DFT results

Formula; Symmetry; Case; Theory; Remark; Result
BaSi2; P6/mmm; Zn substituting for Si, 1 in 24; HSE06; -; ΔE_sub -0.93 eV
ZrCd; P4/nmm; (110) surface, 4.3 Å film; r2SCAN; -; calculated VBM–CBM gap 0.00 eV
RhRuSnY; F-43m; -; LDA; doubtful: it includes the strain energy of another functional's geometry; formation energy per atom -0.61 eV per atom
BaCu3O4; Cmmm; Sn substitutional on Cu (site 2 of 2), 1 in every 12 substituted; r2SCAN; doubtful; "unit-cell parameter a 5.523 Å; unit-cell edge length b 11.01 Å; cell length c 4.008 Å; mean dopant-site bond length (CN = 4) 2.171 Å; atomic volume change ΔΩ/Ω_0 1.914 %"
La2Ni2Zn; Immm; -; MS1; doubtful: it includes the strain energy of another functional's geometry; formation energy per atom -0.32 eV per atom
C54-Si2Ti; -; Mo substitutional on Si, 1 in every 24 substituted; r2SCAN; -; DOS within ~0.4 eV of E_F 0.400 states/eV per atom
Ba4As; I4/m; neutral Ba interstitial, 25-atom cell; HSEsol; -; DOS within ~0.4 eV of E_F 0.834 states/eV per atom
Ti3PdAl2; Cmmm; (100) surface, 3.8 Å film; r2SCAN; -; surface energy γ 1.90 J/m²
GeNiZr(11-20) surface; P63mc; 6.1-Å-thick slab; PBEsol; -; DOS within ~0.2 eV of E_F 1.115 states/eV per atom
Au3InSc2; P-3m1; neutral Sc-on-In antisite defect, pure-element reservoirs, 36-atom supercell; r2SCAN; -; defect formation energy -0.70 eV
ordered YSc0.5In0.5N2; Pmm2; -; r2SCAN; -; effective mass of electrons 0.31 m_0
Ir3Ni; Fmmm; -; PBEsol+DMFT; -; "largest long-lived d-shell local moment in the paramagnetic state 0.200 μ_B; largest instantaneous d-shell magnetic moment 1.066 μ_B; quasiparticle mass enhancement factor m*/m_b 1.226"
AsNb10Sn3Ta2; Pmmm; Pb substitutional on Sn (next to 10 Nb and 2 Ta), 1 in every 6 substituted; r2SCAN+SOC; -; DOS within ~0.4 eV of E_F 0.928 states/eV per atom
In2Mg5Sn2; -; thin (001)-oriented layer, ~12 Å thick, indexed on the ordered crystal's axes, outermost In replaced by Cd; HISS; -; calculated VBM–CBM gap 0.00 eV
F6K2Zr; C2/c; -; r2SCAN+rVV10; -; "calculated maximum gap around the Fermi energy 6.408 eV; calculated ε(lowest unoccupied) − ε(highest occupied) 6.408 eV"
SnTe3(100) surface; P4/nmm; 8.8-Å-thick slab; MACE-MPA-0 (machine-learned potential); doubtful: the cells may differ in a second way, such as a distortion that only some of them made, so their differences needn't come from the stated change; surface energy γ 0.17 J/m²
Ti2NbRu3; -; (110) film, about 9 Å thick ({110} on the underlying cubic axes), with Co for the outermost Ru; r2SCAN; -; DOS within ~0.2 eV of E_F 0.640 states/eV per atom
SbSiV; P4/nmm; neutral missing vanadium atom, 24-atom host supercell; r2SCAN; -; "average nearest-neighbor outward relaxation at the defect site -0.023 Å; maximum host-atom displacement 0.105 Å"
AgTaSe3; Cmcm; -; r2SCAN; -; "density 8.163 g/cm^3; mean distance to the closest neighbouring atom 2.619 Å; unit-cell parameter a 3.544 Å; unit-cell edge length b 14.70 Å; cell length c 8.213 Å; mean Se–neighbor distance (4 nearest neighbors) 2.719 Å"
FeGaMn(110) surface; I4mm; 7.3-Å-thick slab; r2SCAN; doubtful; WF 4.06 eV
As7Ga3In4; Cm; -; HSE06; -; "calculated maximum gap around the Fermi energy 0.564 eV; calculated ε(lowest unoccupied) − ε(highest occupied) 0.564 eV"
Cs5Nb2S4Cl9; Immm; Te substituting for Cl (site 2 of 3), 1 in 18; r2SCANh; -; "calculated ε(lowest unoccupied) − ε(highest occupied) 1.210 eV; M_tot per cell 1 μ_B; largest atomic spin magnetic moment 0.390 μ_B"
ordered K0.5Na0.5LiS; P4mm; neutral missing Li atom, pure-element reservoirs, 24-atom supercell; r2SCAN+D4; -; defect formation energy 3.48 eV
Ti4PtZn; P4/mmm; (101) surface, 8.9 Å film; WC; -; calculated VBM–CBM gap 0.00 eV
Br6Mg2V; C2/m; -; HSE06+D3(BJ); -; magnetic moment per atom 0.33 Bohr magnetons per atom
Ag3CuAl3; I4mm; Pb substituting for Ag (next to 4 Ag, 5 Al and 4 Cu), 1 in 15; PBEsol; -; ΔE_sub 1.64 eV
Cu2In2SSe4Zn; Cm; -; SG4; -; calculated VBM–CBM gap 0.00 eV
BrF2HgRb(010) surface; P21/m; 7.3-Å-thick slab; PBEsol; -; ionization potential (IP) 6.37 eV
AsGeNb(100) surface; P4/nmm; 8.9-Å-thick slab; HSE06; -; DOS within ~0.2 eV of E_F 0.359 states/eV per atom
ScSbO4; P21/c; (001) surface, 7.9 Å film; HSE06; -; surface energy γ 1.48 J/m²
C3GeSi3Sn; Amm2; -; PET-OMat-S (machine-learned potential); -; "G_Hill 88.15 GPa; VRH Young's modulus 216.1 GPa; Hill-averaged Poisson ratio 0.226; Vickers hardness predicted by an empirical model 13.31 GPa; polycrystalline longitudinal sound velocity 7.411 km/s; speed of sound (shear waves, polycrystal) 4.411 km/s"
C8Si7Ta; R3m; -; r2SCAN; -; "unit-cell parameter a 3.111 Å; cell length c 61.95 Å"